Simulation summary

CH3 adsorbed on Al-terminated θ-CuAl2(001) precovered with 1.1 iPr-amd per nm², 1.83 nm² cell, iPr-amd: N,N'-diisopropylacetamidinate by rev-vdW-DF2 -> shortest bond from adsorbate C to surface Al 2.01 Å, C-H bond length within the adsorbate 1.10 Å
CF₂ on fluorinated α-Al₂O₃(11̄02) (8.2 terminal and 8.2 bridging F per nm²), coverage 0.82 per nm², intact by r2SCAN+rVV10 (remark: the surface is metastable, as it has a lower form; a bond of the surface opens) -> shortest bond from adsorbate C to surface Al 2.10 Å, largest change in C-F bond length on adsorption -0.036 Å
CH₂C(C)CH adsorbed on Al-terminated D023-ZrAl₃(110) by rev-vdW-DF2 -> shortest bond from adsorbate C to surface Al 2.02 Å, shortest bond from adsorbate C to surface Zr 2.25 Å, longest C-C bond length within the adsorbate 1.47 Å, C-H bond length within the adsorbate 1.10 Å
CHCHCCHCCHCH adsorbed on Al/Cu-terminated η2-CuAl(001) (axes b < c < a) by rev-vdW-DF2 -> shortest bond from adsorbate C to surface Al 2.00 Å, shortest bond from adsorbate C to surface Cu 2.12 Å, longest C-C bond length within the adsorbate 1.47 Å
CH₃ on Al-terminated Al₃Ta(110) with 5.7 I atoms per nm² preadsorbed, 1.4 nm² cell by rev-vdW-DF2 (remark: the layer rearranges into a higher form than its reference, and a lower one may exist) -> shortest bond from adsorbate C to surface Al 2.00 Å, C-H bond length within the adsorbate 1.10 Å
CO on Al/Rh-terminated RhAl(110) with 11.9 preadsorbed Al atoms/nm², 1.01 nm² cell by rev-vdW-DF2 (remark: the surface itself rearranges) -> shortest bond from adsorbate C to surface Al 2.01 Å, shortest bond from adsorbate C to surface Rh 2.34 Å, shortest bond from adsorbate O to surface Al 1.89 Å, C-O bond length within the adsorbate 1.47 Å
ScCp3 adsorbed on Al/Sc-terminated Al3Sc(111) precovered with 15.3 Al per nm², 2.03 nm² cell by rev-vdW-DF2 (remark: the surface itself rearranges) -> shortest bond from adsorbate C to surface Al 2.23 Å, longest Sc-C bond length within the adsorbate 2.50 Å, longest C-C bond length within the adsorbate 1.45 Å
CH2CHCH2 adsorbed on Al/Ir-terminated IrAl(110) precovered with 3.9 Al per nm², 1.02 nm² cell by rev-vdW-DF2 -> shortest bond from adsorbate C to surface Al 2.11 Å, C-H bond length within the adsorbate 1.10 Å, C-C bond length within the adsorbate 1.42 Å